DFT results

compound, space group, functional, result, observed
LaAgZnAs2, P3m1, HSE06, computed min. direct gap 0.79 eV; computed Eg (with SOC) 0.73 eV, -
K2PbHgF6, P4mm, HSE06, computed min. direct gap 4.38 eV; computed Eg (with SOC) 2.97 eV; computed min. direct gap (incl. SOC) 4.30 eV, -
C5H3Ag2N2O5V, P-1, HSE06, computed min. direct gap 2.93 eV; computed Eg (with SOC) 2.90 eV, -
HgSH, P21/c, HSE06, computed min. direct gap 2.69 eV; computed Eg (with SOC) 2.44 eV; computed min. direct gap (incl. SOC) 2.71 eV, -
V2Co2GaSb, I-42d, HSE06, computed min. direct gap 1.36 eV; computed Eg (with SOC) 1.33 eV; computed min. direct gap (incl. SOC) 1.33 eV, -
Tl6SI4, P4/mnc, HSE06, computed min. direct gap 2.01 eV; computed Eg (with SOC) 1.78 eV; computed min. direct gap (incl. SOC) 1.78 eV, band gap = 2.04 eV (direct)
Tl(NH3)2Cl, C2/c, HSE06, computed min. direct gap 4.38 eV; computed Eg (with SOC) 4.26 eV; computed min. direct gap (incl. SOC) 4.26 eV, -
K2InCrBr6, P21/c, r2SCAN+U+rVV10, computed min. direct gap 0.73 eV, -